Computed values

aqueous cleavage of the Si-O bond of Si(OSi(OH)3)(OH)2-OSi(OH)3 (a cluster model of SiO2) by H3PO4, 3 extra explicit H2O, [etchant] = 1 M, associative pathway; r2SCAN-D4/SMD//B3LYP-D4 (remark: this method missed its lab check); Gibbs free energy of association of the separated reactants into the reactant complex at 25 °C: -3.3 kJ mol⁻¹; activation free energy from the separated reactants to the first transition state (Si–O bond formation) at 25 °C: 54.4 kJ mol⁻¹; relative Gibbs energy of the intermediate adduct (25 °C, separated reactants taken as zero): 46.4 kJ mol⁻¹; ΔG‡ of the second TS (Si–O scission with H transfer, 25 °C) measured from the separated reactants: 52.6 kJ mol⁻¹; ΔG of the product complex vs. separated reactants (25 °C): 7.9 kJ mol⁻¹
aqueous cleavage of the Al-N bond of [Al(OH)3-NH2]⁻ (a cluster model of AlN in an alkali) by H2O2 (keeping its O-O bond), 1 M etchant, 3 more waters treated explicitly, bond from the metal to the incoming group forms first; ωB97M-V/C-PCM//B3LYP-D4 (remark: this method missed its lab check; includes the metal's uptake of water; the metal may hold too few waters); Gibbs free energy of association of the separated reactants into the reactant complex at 25 °C: -57.4 kJ mol⁻¹; activation free energy from the separated reactants to the first transition state (Al–O bond formation) at 25 °C: -14.3 kJ mol⁻¹; intermediate free energy referenced to the free reactants (bond not yet broken, entering group other than water bonded to the metal, 25 °C): -60.7 kJ mol⁻¹; Gibbs energy of the Al–N cleavage transition state (TS2) at 25 °C measured from the reactants at infinite separation: -55.4 kJ mol⁻¹; ΔG of the product complex vs. separated reactants (25 °C): -72.0 kJ mol⁻¹